{"compound": "Ce2Sn5", "space_group": "Cmmm", "method": "DFT-r2SCAN", "electron occupation of the 5d subshell per cerium atom": 2.4, "DOS-weighted average of E − EF over occupied Ce 5d states [eV]": -2.63, "electron occupation of the 4f subshell per cerium atom": 1.2, "DOS-weighted average of E − EF over occupied Ce 4f states [eV]": -0.42, "electron occupation of the 5s subshell per tin atom": 1.5, "DOS-weighted average of E − EF over occupied Sn 5s states [eV]": -7.06}
{"compound": "Sn2Au4Sr3", "space_group": "C2/m", "method": "DFT-r2SCAN", "hyperbolic spectral bandwidth Δ(ħω) [eV]": 0.00, "mean interband ε″ (800–2500 nm)": 28}
{"compound": "SnPd7Sb2As2", "space_group": "I4/mmm", "system": "Mössbauer signal from 119Sn nuclei", "method": "DFT-r2SCAN", "Sn Mössbauer isomer shift with respect to CaSnO3 or SnO2 [mm/s]": 1.68, "Mössbauer quadrupole splitting of tin [mm/s]": -0.26, "principal EFG component Vzz at the Sn site [×10²¹ V/m²]": 3.20, "Sn quadrupolar asymmetry parameter ηQ": 0.00}
{"compound": "Ba2Ge3Si", "space_group": "Fmmm", "method": "DFT-r2SCAN", "ρ × λ (worst axis) [×10⁻¹⁶ Ω m²]": 54.2}